DFT results

compound & space group & functional & remark & energy relative to the P-1 phase [meV atom⁻¹] \\
\hline
NCl & #216 & DFT-LDA & doubtful: it includes the strain energy of another functional's geometry & 2434 \\